{"compound": "Ga₂Te₃", "space_group": "#9", "experimental value": "Ga2Te3 (α, F-43m): formation enthalpy -239 kJ/mol", "method": "r2SCAN+rVV10", "enthalpy of formation [eV/atom]": -0.38}
{"compound": "W₄Re", "space_group": "#69", "method": "r²SCAN", "enthalpy of formation [eV/atom]": 0.04}
{"compound": "Cs2HfI6", "space_group": "Fm-3m", "method": "r2SCAN+rVV10", "enthalpy of formation [eV/atom]": -1.46}
{"compound": "Ba₃PdCd₃", "space_group": "#44", "method": "r²SCAN", "enthalpy of formation [eV/atom]": -0.42}
{"compound": "Y₄Al₃Si", "space_group": "#44", "method": "r²SCAN", "enthalpy of formation [eV/atom]": -0.60}
{"compound": "BiNbO4", "space_group": "Pnna", "method": "r²SCAN", "enthalpy of formation [eV/atom]": -2.30}
{"compound": "wurtzite-derived Mg2SbN3", "space_group": "Cmc21", "method": "HSEsol", "enthalpy of formation [eV/atom]": -0.47}
{"compound": "ScMn₆Sn₆", "space_group": "#191", "method": "r²SCAN", "enthalpy of formation [eV/atom]": -0.15}
{"compound": "Na₆Si₂Se₇", "space_group": "#15", "method": "r²SCAN", "enthalpy of formation [eV/atom]": -1.10}
{"compound": "SrCa₃Si₄", "space_group": "#25", "method": "r²SCAN", "enthalpy of formation [eV/atom]": -0.58}
{"compound": "Na₆PdPb₂", "space_group": "#166", "method": "r²SCAN", "enthalpy of formation [eV/atom]": -0.20}
{"compound": "AgGa", "space_group": "#59", "method": "r2SCAN+rVV10", "enthalpy of formation [eV/atom]": 0.01}
{"compound": "zinc blende ZnO", "system": "no spin", "experimental value": "ZnO (zincite, P63mc): formation enthalpy -348.3 kJ/mol (298 K)", "method": "r²SCAN", "enthalpy of formation [eV/atom]": -1.63}
{"compound": "Y2Cu2Ge3", "space_group": "Cmcm", "method": "r2SCAN+rVV10", "enthalpy of formation [eV/atom]": -0.70}
{"compound": "Zr₂Ir", "space_group": "#62", "method": "r²SCAN", "enthalpy of formation [eV/atom]": -0.77}
{"compound": "PbTi(BO₃)₂", "space_group": "#148", "method": "HSE", "enthalpy of formation [eV/atom]": -2.46}